DFT results

tetragonal Ag2ZnGeTe4 (space group I-4), vanadium at the Ge position, 1 in 4 by AM05 -> computed gap between filled and empty levels 0.000 eV
monoclinic Ba2SrCaO4 (space group P2/m), neutral missing Ba atom (site 1 of 2), 32-atom cell by DSH -> computed gap between filled and empty levels 2.638 eV, net spin moment of the cell 2 μB, largest spin moment on one atom 0.548 μB
rhombohedral Ga7As5Sb2 (space group R3m), Zn at the Ga position (site 6 of 7), 3.57% Zn by r2SCAN -> computed gap between filled and empty levels 0.000 eV
HfZrS2Te2, Nb at the Hf position in a sheet, 1 in 6 by vdW-DF2 -> computed gap between filled and empty levels 0.000 eV
SnGeSb4Te8 (space group Pm), neutral Te-on-Sb antisite (site 2 of 4), 28-atom cell by rVV10 -> computed gap between filled and empty levels 0.000 eV
monoclinic Ca2CrPO7 (space group Cm), neutral missing O atom (site 2 of 5), 33-atom cell by HISS -> computed gap between filled and empty levels 3.163 eV, net spin moment of the cell 3 μB, largest spin moment on one atom 1.125 μB
rhombohedral InAlAsSb (space group R3m), neutral Sb on the Al site, 28-atom cell by PBEsol -> computed gap between filled and empty levels 0.000 eV
cubic HgTe (space group F-43m), As at the Te position, 6.25% As by r2SCAN -> computed gap between filled and empty levels 0.000 eV